Computed values

Compound, Space group, Case, Method, Remark, Result
"loss of one H atom from adsorbed CHNH to the Ru(10-11) surface, leaving HCN* and H*", -, -, r²SCAN+rVV10//rev-vdW-DF2, not checked against measurements, reaction energy (each species adsorbed separately) -0.09 eV
clean Mo(110), -, "reaction Si(OH)(OtBu)3 → Si(OtBu)3* + OH* (Si(OH)(OtBu)3 = tris(tert-butoxy)(hydroxy)silane), A = 1.12 nm² per cell", rev-vdW-DF2//r²SCAN+rVV10, not checked against measurements, "reaction energy (from the separated reactants to the adsorbed products, with the surface annealed) -2.38 eV"
B3 AlAs, -, "P interstitial migration, path: the lowest for long-range travel, charge +1", HSE06, a rival form or path lies close; a doubtful electronic state; not checked against measurements, lowest principal value of the saddle's elastic dipole less the ground state's orientation average (positive if it expands the crystal) -5.1 eV; middle principal value of the saddle's elastic dipole less the ground state's orientation average (positive if it expands the crystal) -2.9 eV; highest principal value of the saddle's elastic dipole less the ground state's orientation average (positive if it expands the crystal) 8.1 eV
the Σ21 (4-21)[11-2] symmetric tilt grain boundary in rock-salt MgO, -, -, HSE06, "from thin grains and few k-points, so it can be tenths of an eV off", calculated band gap 5.00 eV; highest occupied level relative to the bulk valence band maximum 0.06 eV; lowest empty level relative to the bulk conduction band minimum -1.48 eV
amorphous HfO2 with 6.7 OH per nm², -, "reaction O-[C3H9Si]* + Hf(NMe2)4 → O-Hf(NMe2)3* + [C3H9Si]NMe2 (Hf(NMe2)4 = tetrakis(dimethylamido)hafnium) at a full inhibitor layer of chlorotrimethylsilane (bound by SiMe3Cl + H* → SiC3H9* + HCl; 2.5 per nm²), less one molecule per cell,, 1.19 nm² cell", HSE06-D3(BJ)//r²SCAN+rVV10, not checked against measurements; one patch of a glass that a learned potential made; other bonds change too, reaction energy (from the separated reactants to the adsorbed products) -1.45 eV; reaction energy (from the separated reactants to the separated products) -0.68 eV
transition structure for formation of SiHCl(CH3)2 and SiH2ClCH3 via gas-phase ligand exchange of SiH(CH3)3 with SiH2Cl2, -, on the singlet potential energy surface, ωB97X-D3(BJ), -, Si-C distance (forming bond) 1.98 Å; Si-C Mayer bond order (forming bond) 0.78
bilayer of α-In2Se3 (fourfold side up) on α-In2Se3 (fourfold side down) in AbBcA AcBbA stacking, -, "under +2% biaxial strain, stacking listed bottom to top, anions in uppercase", r²SCAN+rVV10, not checked against measurements, energy relative to AbBcA BaCcB stacking 111.91 meV per unit cell; interlayer spacing between the facing atomic planes 3.910 Å
splitting of surface-bound C2H2 into 2 surface-bound CH fragments on rhodium(111) with a pre-existing nitrogen coverage of 4.0 atoms per nm², -, in-plane cell area 1.01 nm², harmonic transition-state theory on optB88-vdW//rev-vdW-DF2, the same calculation in rev-vdW-DF2 missed its lab check on clean surfaces' barriers; the saddle has no imaginary mode on a rigid slab; DFT didn't follow the whole path, "log10 of the forward rate constant in s⁻¹ (200 °C) 5.5; log10 of the forward rate constant in s⁻¹ (300 °C) 6.8; log10 of the forward rate constant in s⁻¹ (400 °C) 7.7; log10 of the backward rate constant in s⁻¹ (300 °C, per site at unit coverages) 5.6"
ZrSi2, Cmcm, "off-center Zr_Si, 4c Si position, closest atom Si at 2.39 Å", PBEsol + dilute-defect thermodynamics, not checked against measurements, effective formation energy at low temperature (stoichiometric crystal) 3.91 eV
gaseous B(NCO)3, -, name: tris(isocyanato)borane, ωB97X-D3(BJ), -, zero-point energy 1.268 eV
nickel–thallium neutral-atom pair in isolation, -, "lowest state found, impact parameter b = 0, vs. Ecm", scalar-relativistic PBE0, "not checked against measurements; lacks spin-orbit coupling, which matters here", distance of closest approach (at 1 eV) 1.947 Å; distance of closest approach (at 3 eV) 1.837 Å; distance of closest approach (at 10 eV) 1.634 Å; distance of closest approach (at 30 eV) 1.408 Å; distance of closest approach (at 100 eV) 1.139 Å
polar orthorhombic (Pca21) HfO2 with Si on 3.12% of the cation sites and Ti on 3.12% of the cation sites, -, "stress-free, one quasi-random Hf30SiTiO64 cell", HSE06, not checked against measurements, lattice constant a 5.278 Å; lattice constant b 5.011 Å; lattice constant c 5.043 Å